r2SCAN predicts that the 12 O atoms (those within 4 Å of the defect) at an O vacancy (charge 0; the missing O was bonded to 3 In and 1 Zn; nearest metals Zn at 1.6 Å, In at 2.0 Å, In at 2.3 Å, In at 2.5 Å and Zn at 3.0 Å) in amorphous InGaZnO4 (remark: not checked against measurements; a learned potential made the glass) has a mean initial-state O 1s core-level shift (CLS) in binding energy vs. the same atoms without the defect of 0.06 eV.